Calculated properties

Compound	Space group	System	Method	Result
ZnGa2GeN4	I-42m, tetragonal	(101) facet, a half layer of Zn termination above N	DFT-r2SCAN	outer atoms move out from slab middle (Zn) -0.37 Å
MgGe2O5	P-1	(001) surface, ending in half a plane of Ge over O	DFT-r2SCAN	outer atoms move out from slab middle (Ge) -1.28 Å
LiHg3	P6_3/mmc, hexagonal	(10-11) facet, 2 Hg termination above LiHg	DFT-r2SCAN	outer atoms move out from slab middle (Hg) 0.07 Å
H-LaBO3	P21/m	(001) surface, ending in 2 O over La	DFT-r2SCAN	outer atoms move out from slab middle (O) -0.04 Å